## Zr8ON7 [Fm-3m]
DFT-r2SCAN results
G-modulus: 143 GPa
Young modulus: 360 GPa

## ZnBeS2 [P-4m2]
DD-RSH-CAM with spin-orbit coupling results
theoretical DD-RSH-CAM minimum direct gap minus fundamental gap: 0.05 eV